With HSE06+D3, we obtain for cinnabar mercuric telluride a computed smallest valence-to-conduction band separation at the same k-point of 1.10 eV, a computed Eg^SOC of 0.78 eV, a crystal density of 9.32 g cm⁻³ and an energy relative to competing phases of 12 meV per atom. Experiment gives HgTe (phase not stated) a band gap of 0.0 eV (zero-gap material). Experiment gives HgTe (zincblende, F-43m) a band gap of 0.0 eV (298 K, zero-gap, direct) and a density of 8.12 g/cm³ (300 K).
With HSE06, we obtain for KPrTiO4 (space group No. 113) (remark: 4f levels left out) a computed smallest valence-to-conduction band separation at the same k-point of 4.26 eV and a computed Eg^SOC of 4.19 eV.